AlN, Ge(Al)-Ti(Al) pair, charge -1, spin 1/2, about Cs symmetry, nucleus: Al with 4 N at 1.86 to 1.90 Å, 3.32 Å from the atom with the most spin, mean of 2 alike | HSE06 (remark: the isotropic part lacks core polarization) | isotropic component of the aluminum-27 hyperfine interaction: 15.0 MHz | b(²⁷Al) = (A∥ − A_iso)/2: 1.19 MHz